Calculated properties

Calculations on a dilute O solute on N's site in AlTi4N3 [P63/mmc] with DFT (r2SCAN) (remark: with a chemical potential of -3.5 eV for the replaced atom) yield a solution enthalpy referenced to the pure solute element of -5.07 eV. With r2SCAN+rVV10, we obtain for BaRe2O8 [P-3m1] an electron affinity of the monolayer of 4.09 eV, a layer thickness between outermost atomic planes of 7.16 Å, a single-layer strain on separation from the parent crystal of 0.7 %, a stacking period per layer in the parent crystal of 4.85 Å and a shortest interlayer contact distance d_min of 3.08 Å. Calculations on the (10-10) face of hexagonal AuSmGe [P63mc, #186] (half a plane of Sm termination above AuGe) with DFT (r2SCAN) yield a vacuum work function of 2.2 eV. Calculations on interstitial N in Si2ON2 [Cmc21] with r2SCAN with HSE06 band edges yield a 0–0 transition energy for hole capture starting from charge state -1 of 3.35 eV, a Franck–Condon shift for hole capture at charge -1 of 1.83 eV, a vertical emission energy for radiative hole capture by the -1 state of 1.52 eV and a 300 K emission peak width (FWHM) for capture of a VBM hole by the -1 charge state of 0.85 eV. With r2SCAN with HSE06 band edges, we obtain for an O-for-P substitution in hexagonal AgSrP [P63/mmc, #194] (Δμ at the growth limit of lowest defect ΔHf) an E_form at the VBM (q = +1) of 2.97 eV, an E_form at the VBM (q = 0) of 3.23 eV, an E_form at the VBM (q = -1) of 3.67 eV, an E_form at the VBM (q = -2) of 4.63 eV and an E_form at the VBM (q = -3) of 5.86 eV. Calculations on the (101) surface of Li3RhH6 [Pnma] (ending in H (out of LiH) over Li, Li (out of LiH) and 2 H, from the bulk band edges) with DFT (r2SCAN) yield an ionisation energy of 5.5 eV. With DFT (r2SCAN), we obtain for the (010) face of monoclinic Ca3Ge2P4 [P21/c, #14] (Ca2P termination above P) an outward relaxation of surface P atoms relative to the slab center of 0.07 Å. Calculations on an Er-for-vanadium substitution in triclinic VAlO4 [P-1, #2] (2i site at (0.2, 0.1, 0.84)) with hybrid DFT (HSE06) (remark: 4f levels left out) yield a (2−/−) defect level above the top of the valence band of 2.67 eV and a (2−/−) defect level below the bottom of the conduction band of 2.04 eV.